BEEF-vdW on rescaled rev-vdW-DF2 geometries run on Ge in place of one Si atom 4.4 Å below the Co/Si-terminated CoSi(100) surface (remark: the same calculation in rev-vdW-DF2 missed its lab check on pure metals; the clean slab may be magnetic) finished: substitution energy (Ge taken from solid Ge, Si returned to solid Si) = 1.04 eV
r²SCAN+rVV10 run on a-Ga2O3, one He atom, at one cell's lowest site, centred 2.3 Å from the nearest atom of the undisturbed glass, closest contact He to O 2.38 Å (remark: not checked against measurements; a learned potential made the glass) finished: solution energy (from the free gas, negative if bound) = 0.20 eV, zero-point correction to the solution energy = 0.05 eV
ωB97X-D3(BJ) run on gas-phase ligand exchange Ni(EtCp)2 + AlH3 → NiH(EtCp) + AlH2(EtCp) finished: transition-state entropy at 298 K and 1 bar (relative to the separated reactants, triplet path, step 1 of 2) = -161.5 J/(mol K), zero-point contribution to the transition-state enthalpy (relative to the separated reactants, triplet path, step 1 of 2) = 7.5 kJ/mol
scalar-relativistic r²SCAN run on an isolated pair of neutral K and Xe atoms, lowest electronic state found, relative to the separate atoms (remark: not checked against measurements) finished: interaction energy (2 Å apart) = 8.777 eV, interaction energy (2.2 Å apart) = 4.797 eV, interaction energy (2.4 Å apart) = 2.587 eV, interaction energy (2.6 Å apart) = 1.381 eV, interaction energy (2.8 Å apart) = 0.735 eV, interaction energy (3 Å apart) = 0.394 eV
rev-vdW-DF2 run on amorphous SiO2 surface with 4.1 OH groups per nm², band of the bend of OH bonded to Si (the lower in wavenumber of 2 such; one mode per cell) at the reacting site before the step O-H* + O-Hf(C5H5)(NMe2)2* → (O)2Hf(C5H5)(NMe2)* + HNMe2 (earlier: HfCp(NMe2)3 binds at O-H and loses NMe2 as HNMe2), 1.5 nm² cell (remark: such values missed their lab check in r2SCAN+rVV10; one small patch, and a learned potential made the glass) finished: harmonic wavenumber = 1047 cm-1
ωB97X-D3(BJ) run on gaseous TaI⁻, quartet, anion of: tantalum monoiodide finished: Hirshfeld charge on the Ta atom = -0.54 e, Hirshfeld charge on the I atom = -0.47 e, Hirshfeld spin population on the Ta atom = 2.88, Hirshfeld spin population on the I atom = 0.12
r2SCAN run on TaN (P-6m2), WC-type structure, under a constant hydrostatic pressure of 8 GPa, in tension along [2-1-10], other stresses relaxed, stress and strain counted from the hydrostatic state (remark: not checked against measurements) finished: ideal tensile strength (first peak of the true stress) = 70.9 GPa, engineering tensile strain at the peak stress = 22.5 %
r²SCAN+rVV10//rev-vdW-DF2 run on Rh(MeCp)(chd) adsorbed on Rh(111), chd: 1,3-cyclohexadiene (remark: the same calculation in rev-vdW-DF2 missed its lab check; the slab's lower magnetic state isn't used) finished: adsorption energy (negative if bound) = -1.73 eV, formation energy (against Rh(s), CH4(g) and H2(g)) = 12.95 eV
r²SCAN ΔSCF on r²SCAN+rVV10 geometries run on (0001) surface of ruthenium with every fcc hollow occupied by one hydrogen atom, C atom (in CHF; bonded to H and F, and to 2 Ru of the surface) of reacted CF (turned into CHF (with H from the slab, on Ru)), coverage 0.99 per nm² (remark: its lab check passed, but had no case like this; other products may be lower) finished: core-level C 1s binding energy (from the Fermi level, calibrated to one measured line) = 284.70 eV
HSE06-D3//r²SCAN+rVV10 run on GaMe3 adsorbed on Si(100)-(2×1), with one Cl on each dimer atom, coverage 0.85 per nm², reacted: split into GaC2H6Cl (with Cl from the surface, unbound) and CH3 (on Si), 1 Ga-C bond opened (remark: not checked against measurements; other products may be lower) finished: reactive adsorption energy from the gas (negative if exothermic) = -1.21 eV
r²SCAN+rVV10 run on (001) surface of non-polar orthorhombic (Pbcn) HfO2, bare, lowest termination found (remark: not checked against measurements) finished: surface energy = 2.02 J/m²
LDA run on aluminum-doped tetragonal Hf0.5Zr0.5O2 (space group P42/nmc) with Al on 6.25% of its cation sites and compensating vacancies on 1.56% of its O sites, clamped to the polar phase's (001) plane at -2% biaxial strain, in its own lowest orientation, one quasi-random Hf15Zr15Al2O63 cell (remark: the same calculation in r2SCAN+rVV10 missed its lab check) finished: energy relative to the polar Pca21 film = -2.9 meV per formula unit